Crystal; Case; Method; Remark; SOC-induced change in EF − E_CBM (undoped host, rigid-band approximation, same electron concentration) [eV]
phosphorus-doped Si3Ge (space group P-4m2) at a dopant concentration of 1.5×10²¹ cm⁻³ (4.17% of the silicon sites); ordered alloy, periodic array of neutral dopants, site beside 4 Si, at the undoped r2SCAN lattice, site symmetry -42m; r2SCAN; "not checked against measurements; another form is close in energy, and other methods may prefer it"; 0.000